Compound & Symmetry & Functional & Result \\
\hline
cobalt gallate & Imma, orthorhombic & r2SCAN+U+rVV10 & theoretical least direct gap 1.68 eV \\
Ba$_4$Fe$_2$I$_5$Te$_4$ & I4/m, tetragonal & r2SCAN+rVV10 & volume 38 Å³/atom \\